Calculated properties

## amorphous InGaZnO4 (cooled at 270 K/ps), O atom (neighbours Ga at 1.83 Å (which has 4 O), In at 2.10 Å (4 O), In at 2.19 Å (4 O); 2.53 Å from the defect) at interstitial H (charge -1; as H on metal; nearest metals Ga at 1.7 Å, In at 2.0 Å, In at 2.7 Å, Ga at 3.1 Å and Ga at 3.1 Å)
LAK on r2SCAN geometries results
remark: such values missed their lab check; a learned potential made the glass; usually not the lowest form at this charge
¹⁷O quadrupolar coupling constant C_Q: 4.82 MHz
EFG tensor asymmetry: 0.19